Calculated properties

When a surface Cu atom (bonded to 9 Cu, and to Cl and Al of the adsorbate; 0.1 Å above the adsorbate-free surface's top heavy atom) beside intact adsorbed AlMe2Cl on bare Cu(111) slab (at a coverage of 1.14/nm²) is calculated with PBEsol ΔSCF on r2SCAN+rVV10 geometries (remark: its lab check passed, but had no case like this), the core-level Cu 2p3/2 binding energy (from the Fermi level, calibrated to one measured line) is 932.70 eV and the core-level Cu 2p3/2 binding-energy shift (relative to the substrate's own line) is -0.11 eV.